Simulation summary

Task: estimate the r2SCAN result for BaTm2ZnO5 in Pnma.
Answer: electronic dielectric constant 4.18, ε_0 − ε_∞ 13.9, refractive index 2.04, birefringence 0.017, optical reflectivity at photon energies below E_g 0.118 and electronic polarizability 14.7 Å³ per formula unit

Q: What does HSE06 give for KHSeO3 in P-1?
A: The electronic dielectric constant is 2.64, the refractive index is 1.62, the birefringence is 0.068, the optical reflectivity at photon energies below E_g is 0.056 and the electronic polarizability is 7.20 Å³ per formula unit.

Q: What does r2SCAN give for CdSb2O6 in P-31m?
A: The electronic dielectric constant is 3.83, the ε_0 − ε_∞ is 6.27, the refractive index is 1.96, the birefringence is 0.152, the optical reflectivity at photon energies below E_g is 0.105 and the electronic polarizability is 13.4 Å³ per formula unit.

Q: What does r2SCAN give for ScGeTaO6 in P42nm?
A: The electronic dielectric constant is 4.60, the ε_0 − ε_∞ is 19.2, the refractive index is 2.15, the birefringence is 0.110, the optical reflectivity at photon energies below E_g is 0.133 and the electronic polarizability is 12.9 Å³ per formula unit.